K3PtAu2 [Cmcm] was studied in r²SCAN+rVV10, where its mass per unit volume equals 6.03 g cm⁻³, its E_hull (compound itself excluded from the hull) equals 128 meV atom⁻¹, its energy of cohesion equals 2.88 eV atom⁻¹ and its density of states at the Fermi level equals 0.29 per eV per atom.
trigonal Ba3HfSb2O9 [No. 156] was studied in r2SCAN, where its mass per unit volume equals 7.16 g cm⁻³, its E_hull (compound itself excluded from the hull) equals 68 meV atom⁻¹ and its energy of cohesion equals 5.55 eV atom⁻¹.
Within PBE, tetragonal LiY2Si2 [No. 127] is found to have a mass per unit volume of 3.73 g cm⁻³, an E_hull (compound itself excluded from the hull) of 48 meV atom⁻¹, an energy of cohesion of 4.49 eV atom⁻¹ and a density of states at the Fermi level of 0.63 per eV per atom.
orthorhombic ZrMnGe [No. 62] was studied in r2SCAN, where its mass per unit volume equals 7.10 g cm⁻³, its E_hull (compound itself excluded from the hull) equals 6 meV atom⁻¹, its energy of cohesion equals 4.97 eV atom⁻¹ and its density of states at the Fermi level equals 0.26 per eV per atom.
Within r2SCAN, monoclinic Tc2RuP4 [No. 12] is found to have a mass per unit volume of 7.06 g cm⁻³, an E_hull (compound itself excluded from the hull) of 18 meV atom⁻¹, an energy of cohesion of 5.26 eV atom⁻¹ and a density of states at the Fermi level of 0.25 per eV per atom.
In the lab, BaSi (Cmcm) shows a density of 4.433 g/cm³ (X-ray). orthorhombic BaSi [No. 63] was studied in r²SCAN+rVV10, where its mass per unit volume equals 4.42 g cm⁻³, its E_hull (compound itself excluded from the hull) equals -27 meV atom⁻¹, its energy of cohesion equals 4.08 eV atom⁻¹ and its density of states at the Fermi level equals 0.25 per eV per atom.
Within r2SCAN, hexagonal ThCuTl [No. 186] is found to have a mass per unit volume of 11.64 g cm⁻³, an E_hull (compound itself excluded from the hull) of 45 meV atom⁻¹, an energy of cohesion of 4.18 eV atom⁻¹ and a density of states at the Fermi level of 0.24 per eV per atom.
Experiment gives HfH2 (I4/mmm) a density of 11.4 g/cm³ (tetragonal, 298 K). tetragonal HfH2 was studied in r2SCAN, where its mass per unit volume equals 11.60 g cm⁻³, its E_hull (compound itself excluded from the hull) equals -50 meV atom⁻¹ and its density of states at the Fermi level equals 0.15 per eV per atom.
orthorhombic MgPdAg [No. 65] was studied in r2SCAN, where its mass per unit volume equals 8.11 g cm⁻³, its energy of cohesion equals 3.32 eV atom⁻¹ and its density of states at the Fermi level equals 0.25 per eV per atom.
tetragonal Li4Tl [No. 87] was studied in r2SCAN, where its mass per unit volume equals 4.13 g cm⁻³, its E_hull (compound itself excluded from the hull) equals 5 meV atom⁻¹, its energy of cohesion equals 1.90 eV atom⁻¹ and its density of states at the Fermi level equals 0.31 per eV per atom.
Within r2SCAN, hexagonal TiBeGe [No. 194] is found to have a mass per unit volume of 5.40 g cm⁻³, an E_hull (compound itself excluded from the hull) of 26 meV atom⁻¹, an energy of cohesion of 4.58 eV atom⁻¹ and a density of states at the Fermi level of 0.22 per eV per atom.
Within r²SCAN+D4, rhombohedral ScOF [No. 166] is found to have a mass per unit volume of 4.12 g cm⁻³ and an E_hull (compound itself excluded from the hull) of 71 meV atom⁻¹.
Within r2SCAN, tetragonal LaBi2O4Br [No. 123] is found to have a mass per unit volume of 7.84 g cm⁻³, an E_hull (compound itself excluded from the hull) of -64 meV atom⁻¹ and an energy of cohesion of 4.77 eV atom⁻¹.
Within r2SCAN, rhombohedral WMo2Te2O15 [No. 161] is found to have a mass per unit volume of 5.91 g cm⁻³, an E_hull (compound itself excluded from the hull) of 50 meV atom⁻¹ and an energy of cohesion of 4.93 eV atom⁻¹.
monoclinic Cs2K8U5O20 [No. 12] was studied in r²SCAN+rVV10, where its mass per unit volume equals 5.50 g cm⁻³, its E_hull (compound itself excluded from the hull) equals 8 meV atom⁻¹ and its energy of cohesion equals 5.61 eV atom⁻¹.
hexagonal CaGa2 [No. 194] was studied in r2SCAN, where its mass per unit volume equals 4.73 g cm⁻³, its E_hull (compound itself excluded from the hull) equals -36 meV atom⁻¹, its energy of cohesion equals 3.19 eV atom⁻¹ and its density of states at the Fermi level equals 0.09 per eV per atom.
Within r²SCAN+rVV10, tetragonal TaVTe [No. 129] is found to have a mass per unit volume of 9.85 g cm⁻³, an energy of cohesion of 5.42 eV atom⁻¹ and a density of states at the Fermi level of 0.397 per eV per atom.
tetragonal Sm2TlGe2 [No. 127] was studied in r2SCAN, where its mass per unit volume equals 8.77 g cm⁻³, its E_hull (compound itself excluded from the hull) equals 4 meV atom⁻¹ and its density of states at the Fermi level equals 0.38 per eV per atom.
Within r2SCAN, monoclinic TlC2O2 [No. 12] is found to have a mass per unit volume of 5.49 g cm⁻³ and an energy of cohesion of 5.24 eV atom⁻¹.
In the lab, Rb2S (Fm-3m) shows a cohesive energy of 2.75 eV per atom (heats of formation). In the lab, Rb2S (cubic, Fm-3m) shows a density of 2.91 g/cm³ (298 K). Rb2S [Pnma] was studied in r²SCAN+rVV10, where its mass per unit volume equals 3.30 g cm⁻³, its E_hull (compound itself excluded from the hull) equals -424 meV atom⁻¹ and its energy of cohesion equals 2.81 eV atom⁻¹.
Within r2SCAN, hexagonal BaGaSi [No. 187] is found to have a mass per unit volume of 4.87 g cm⁻³, an E_hull (compound itself excluded from the hull) of -6 meV atom⁻¹, an energy of cohesion of 3.74 eV atom⁻¹ and a density of states at the Fermi level of 0.40 per eV per atom.
monoclinic HgAlS2 [No. 12] was studied in r²SCAN+rVV10, where its mass per unit volume equals 5.22 g cm⁻³, its E_hull (compound itself excluded from the hull) equals 28 meV atom⁻¹ and its energy of cohesion equals 3.50 eV atom⁻¹.
Experimentally, TlReO4 (phase not stated) has a density of 6.89 g/cm³. monoclinic TlReO4 [No. 4] (no spin) was studied in r2SCAN, where its mass per unit volume equals 6.60 g cm⁻³ and its energy of cohesion equals 5.14 eV atom⁻¹.
orthorhombic SiI2 [No. 62] was studied in optB86b-vdW, where its mass per unit volume equals 4.21 g cm⁻³ and its E_hull (compound itself excluded from the hull) equals 25 meV atom⁻¹.
tetragonal LiPt2Al [No. 123] was studied in r2SCAN, where its mass per unit volume equals 13.12 g cm⁻³, its energy of cohesion equals 5.10 eV atom⁻¹ and its density of states at the Fermi level equals 0.19 per eV per atom.
Zr4BSe3 [P63/mmc] was studied in r2SCAN, where its mass per unit volume equals 6.74 g cm⁻³, its E_hull (compound itself excluded from the hull) equals -11 meV atom⁻¹, its energy of cohesion equals 5.98 eV atom⁻¹ and its density of states at the Fermi level equals 0.25 per eV per atom.
SrSn2As2 [R-3m] was studied in r²SCAN+rVV10, where its mass per unit volume equals 5.73 g cm⁻³, its E_hull (compound itself excluded from the hull) equals -30 meV atom⁻¹, its energy of cohesion equals 3.65 eV atom⁻¹ and its density of states at the Fermi level equals 0.02 per eV per atom.
cubic NaLaO2 [No. 227] was studied in r2SCAN, where its mass per unit volume equals 4.86 g cm⁻³, its E_hull (compound itself excluded from the hull) equals 67 meV atom⁻¹ and its energy of cohesion equals 5.50 eV atom⁻¹.
tetragonal Zn2(SO4)S [No. 122] was studied in r2SCAN, where its mass per unit volume equals 3.61 g cm⁻³, its E_hull (compound itself excluded from the hull) equals 55 meV atom⁻¹ and its energy of cohesion equals 3.89 eV atom⁻¹.
Within r²SCAN+rVV10, Mg2InTe2I3 [P3m1] is found to have a mass per unit volume of 4.82 g cm⁻³, an E_hull (compound itself excluded from the hull) of 16 meV atom⁻¹ and an energy of cohesion of 2.89 eV atom⁻¹.
Within r2SCAN, orthorhombic LiN [No. 47] is found to have a mass per unit volume of 1.57 g cm⁻³, an E_hull (compound itself excluded from the hull) of 164 meV atom⁻¹ and a density of states at the Fermi level of 0.31 per eV per atom.
Within r2SCAN, orthorhombic Cs2Te3 [No. 36] is found to have a mass per unit volume of 4.58 g cm⁻³, an E_hull (compound itself excluded from the hull) of -25 meV atom⁻¹ and an energy of cohesion of 2.56 eV atom⁻¹.